Simulation summary

Calculations on a neutral missing scandium atom (VSc) in cubic YScAuAg in F-43m (32 atoms/cell) with PBEsol yield a density of states within about 0.4 eV of the Fermi level of 0.785 states/eV per atom.